a free-standing (100) film of 6 cation layers cut from antipolar orthorhombic (Pbca) HfO2, indexed on a 10.0 × 5.2 × 5.0 Å cell, with 2 HCl taken up on each face per 26 Å² cell
functional: LDA on r²SCAN+rVV10 geometries
remark: not checked against measurements
E<sub>surf</sub> (mean of both faces, relative to the crystal and free HCl at 0 K): -0.5 J m⁻²
ΔE vs. bulk m-phase (P21/c) and free HCl at 0 K: -108.3 meV per cation
parent-crystal ΔE vs. bulk monoclinic (P21/c): 28.9 meV per cation
total-energy change on adsorption per HCl added to the pristine slab (negative if stabilizing): -2.191 eV

unsupported 6-cation-layer ZrO<sub>2</sub> (001) slab cleaved from the centrosymmetric orthorhombic Pbcn phase, indexed on a 5.0 × 5.6 × 5.2 Å cell, with 2 H2O taken up on each face per 28 Å² cell
functional: PBEsol on r²SCAN+rVV10 geometries
remark: the same calculation in r2SCAN+rVV10 missed its lab check; the Pbcn crystal isn't quite a minimum; it may have no barrier to the lower form; only metastable
E<sub>surf</sub> (mean of both faces, relative to the crystal and free H2O at 0 K): -0.3 J m⁻²

a free-standing (100) film of 6 cation layers cut from non-polar orthorhombic (Pbcn) Hf0.5Zr0.5O2, indexed on a 4.9 × 5.7 × 5.2 Å cell, Hf and Zr in alternate planes, at +1.5% biaxial strain, bare
functional: PBEsol on r²SCAN+rVV10 geometries
remark: not checked against measurements
E<sub>surf</sub> (mean of both faces, relative to the equally strained crystal): 1.7 J m⁻²
energy above the unstrained bulk P21/c phase: 702.8 meV per cation
parent-crystal energy at the film's strain, referenced to the bulk monoclinic P21/c phase at zero strain: 153.8 meV per cation
absolute value of the vacuum-level discontinuity across the film: 0.00 eV